First-principles data

formula  system  theory  remark  initial-state Mg 2p binding-energy shift from the perfect crystal (mean over 2 atoms 2.6 Å from the defect's centre) [eV]  initial-state Mg 2p binding-energy shift from the perfect crystal (mean over 3 atoms 3.9 Å from the defect's centre) [eV]  initial-state Mg 2p binding-energy shift from the perfect crystal (one atom 4.4 Å from the defect's centre) [eV]
MgO  Na on the Mg site paired with Ti on the Mg site (Na_Mg–Ti_Mg), net charge +1 e  r2SCAN  such values missed their lab check, which had only other elements  0.53  0.19  0.19